Calculated properties

As1 Br1 F6 Rb2 (C2/m, #12) was studied in r²SCAN, where its mean Bader effective charge QB of Rb equals 0.91 e, its mean Bader effective charge QB of As equals 3.26 e, its mean Bader effective charge QB of Br equals -0.83 e and its mean Bader effective charge QB of F equals -0.71 e.

Within r²SCAN, Pd6AgAs (C2/m) is found to have a mean Bader effective charge QB of Pd of -0.07 e, a mean Bader effective charge QB of Ag of 0.14 e and a mean Bader effective charge QB of As of 0.28 e.

C7H6BFO2 (P-1) was studied in r²SCAN+rVV10, where its mean Bader effective charge QB of C equals 0.03 e, its mean Bader effective charge QB of H equals 0.17 e, its mean Bader effective charge QB of B equals 2.29 e, its mean Bader effective charge QB of O equals -1.41 e and its mean Bader effective charge QB of F equals -0.69 e.

Ir2 Sb2 V1 Y1 (Pmn21, #31) was studied in r²SCAN, where its mean Bader effective charge QB of Y equals 1.69 e, its mean Bader effective charge QB of V equals 1.27 e, its mean Bader effective charge QB of Ir equals -1.50 e and its mean Bader effective charge QB of Sb equals 0.02 e.

Within r²SCAN, Co7 Ga6 Zr4 (Im-3m, #229) is found to have a mean Bader effective charge QB of Zr of 1.57 e, a mean Bader effective charge QB of Co of -0.54 e and a mean Bader effective charge QB of Ga of -0.42 e.

Within r²SCAN+rVV10, Au2 Bi2 Sr1 (I4/mmm, #139) is found to have a mean Bader effective charge QB of Sr of 1.50 e, a mean Bader effective charge QB of Au of -0.81 e and a mean Bader effective charge QB of Bi of 0.06 e.

Sr2Mg12In7 (P-3) was studied in r²SCAN, where its mean Bader effective charge QB of Sr equals 1.36 e, its mean Bader effective charge QB of Mg equals 1.36 e and its mean Bader effective charge QB of In equals -2.71 e.

Ag5Se (P-62m) was studied in r²SCAN, where its mean Bader effective charge QB of Ag equals 0.10 e and its mean Bader effective charge QB of Se equals -0.49 e.

Ce2Te7O17Cl2 (P2/c) was studied in r²SCAN, where its mean Bader effective charge QB of Ce equals 2.51 e, its mean Bader effective charge QB of Te equals 2.42 e, its mean Bader effective charge QB of Cl equals -0.73 e and its mean Bader effective charge QB of O equals -1.21 e.

Within r²SCAN, Fe2 Ir1 (Cmcm, #63) is found to have a mean Bader effective charge QB of Fe of 0.47 e and a mean Bader effective charge QB of Ir of -0.95 e.

Ca3Mg5Si8O24 (P1) was studied in r²SCAN, where its mean Bader effective charge QB of Ca equals 1.63 e, its mean Bader effective charge QB of Mg equals 1.77 e, its mean Bader effective charge QB of Si equals 3.32 e and its mean Bader effective charge QB of O equals -1.68 e.

Within r²SCAN, Al1 Si1 Sr1 (P-6m2, #187) is found to have a mean Bader effective charge QB of Sr of 1.33 e, a mean Bader effective charge QB of Al of 1.14 e and a mean Bader effective charge QB of Si of -2.47 e.

Within r²SCAN, Fe1 Pd2 Pt5 (I4/mmm, #139) is found to have a mean Bader effective charge QB of Fe of 1.07 e, a mean Bader effective charge QB of Pd of 0.09 e and a mean Bader effective charge QB of Pt of -0.25 e.

Cs1 Cu1 Sc1 Te3 (P21/m, #11) was studied in r²SCAN+rVV10, where its mean Bader effective charge QB of Cs equals 0.77 e, its mean Bader effective charge QB of Cu equals 0.21 e, its mean Bader effective charge QB of Sc equals 1.67 e and its mean Bader effective charge QB of Te equals -0.89 e.

Within r²SCAN, CsAlF4·2H2O (C2/c, #15) is found to have a mean Bader effective charge QB of Cs of 0.93 e, a mean Bader effective charge QB of Al of 2.63 e, a mean Bader effective charge QB of O of -1.37 e, a mean Bader effective charge QB of H of 0.67 e and a mean Bader effective charge QB of F of -0.88 e.

WRu3 (Pmm2) was studied in r²SCAN, where its mean Bader effective charge QB of W equals 0.75 e and its mean Bader effective charge QB of Ru equals -0.25 e.